{"formula": "monoclinic Zn₆S₅Te", "sg": "Cm", "case": "+1% uniaxial strain parallel to [010]", "xc": "r²SCAN+D4", "volume [Å³/atom]": 21}
{"formula": "cubic La₃AlC", "sg": "Pm3̄m", "xc": "HSEsol", "volume [Å³/atom]": 28}
{"formula": "orthorhombic VRuPtAu", "sg": "Pmmm", "xc": "AM05", "calculated band gap [eV]": 0.0}
{"formula": "tetragonal HfTiZnCu", "sg": "P4mm", "case": "lattice fixed to that of HfTiAuCu", "xc": "PBEsol", "resistivity at 300 K [μΩ cm]": 25}
{"formula": "orthorhombic Ga₅P₃Sb₂", "sg": "Imm2", "xc": "PET-OMAD-S (machine-learned potential)", "shear modulus (Hill average) [GPa]": 35.42, "Young's modulus (Hill average) [GPa]": 89.70, "Poisson's ratio (Hill average)": 0.266, "Vickers hardness (empirical estimate) [GPa]": 5.348, "longitudinal speed of sound in a polycrystal [km/s]": 4.749, "transverse speed of sound in a polycrystal [km/s]": 2.680}
{"formula": "tetragonal Sc₂NiAl", "sg": "P4/mmm", "xc": "HSE06", "remark": "without LO-TO splitting", "highest zone-center phonon [cm-1]": 283}
{"formula": "hexagonal Be₅Ti", "sg": "P6/mmm", "xc": "PBEsol", "resistivity at 300 K [μΩ cm]": 29}
{"formula": "rhombohedral Ba₂CuZn", "sg": "R3m", "case": "under 1.5 GPa pressure", "xc": "SevenNet-l3i5 (machine-learned potential)", "lowest optical phonon at the zone centre (negative if imaginary) [cm⁻¹]": 50.00}
{"formula": "tetragonal Rb₂BeO₂", "sg": "I4/mmm", "xc": "HSEsol", "electron effective mass [m_e]": 0.44}
{"formula": "KNa2POS3", "sg": "Cm", "case": "+4.5% biaxial strain in the (001) plane", "xc": "r2SCAN", "lowest optical phonon at the zone centre (negative if imaginary) [cm⁻¹]": 67.40, "mean electronic relative permittivity": 3.217, "long-wavelength refractive index (mean over directions)": 1.794}
{"formula": "tetragonal SrPd₂SiAs", "sg": "I4mm", "xc": "r²SCAN+rVV10", "volume [Å³/atom]": 19}
{"formula": "GeSe2", "sg": "P41212", "xc": "r2SCAN", "density [g/cm³]": 4.576, "mean distance to the nearest neighbour [Å]": 2.354, "lattice constant a [Å]": 6.228, "lattice constant c [Å]": 8.628, "mean distance from the Se site to its 2 nearest neighbours [Å]": 2.378, "experiment": "GeSe2 (orthorhombic): density = 4.345 g/cm³"}
{"formula": "trigonal Rb₂LiIrBr₆", "sg": "P3̄m1", "xc": "LDA", "remark": "doubtful: it includes the strain energy of another functional's geometry", "formation energy [eV/atom]": -1.4}
{"formula": "monoclinic Li₅InO₄", "sg": "C2/m", "xc": "PBEsol", "formation energy [eV/atom]": -1.8}
{"formula": "trigonal AgCs₂GaF₆", "sg": "P3̄m1", "xc": "PET-MAD-S 1.6 (machine-learned potential)", "elastic constant C44 [GPa]": 5.79, "Poisson's ratio (Hill average)": 0.272}
{"formula": "tetragonal Mo₂IrRh", "sg": "P4/mmm", "xc": "MS2", "volume [Å³/atom]": 15}